DFT results

[SevenNet-0 (machine-learned potential)] InGaAlP₃ (space group P3m1) (remark: without LO-TO splitting): highest phonon wavenumber at q = 0 (without LO–TO splitting) = 385 cm^-1
[PBE0] InGaAl2P4 (space group P3m1), +3% biaxial strain in the (0001) plane: computed minimum vertical band gap = 2.247 eV
[PW91] Bi₂In₂SeTe₅, ultrathin sheet (remark: doubtful): CBM depth below vacuum = 4.4 eV
[GGA-PBEsol] PbMgS2 (space group P3m1): volume per atom = 21 Å3/atom